HSE06 predicts that the (11-20) surface of IrCo2Ni in P-6m2 (6.5-Å-thick slab) has a density of states within about 0.2 eV of the Fermi level of 0.236 states/eV per atom, a spin polarisation near the Fermi level of 22.27 % and a largest spin moment on one atom of 2.293 μB.
r²SCAN gives the (1 0 0) surface of Ga2Sn2Bi in P4/mbm (12.8-Å-thick slab) a surface energy of 0.3 J/m2.
HISS gives the (1 1 0) surface of AgIn2SbTe2 in Cmc21 (13.7-Å-thick slab) an ionization energy of 5.0 eV.
PET-OMat-S (machine-learned potential) predicts that the (1 1 0) surface of Ti2CrZn in P4/mmm (6.5-Å-thick slab) has a surface energy of 2.0 J/m2.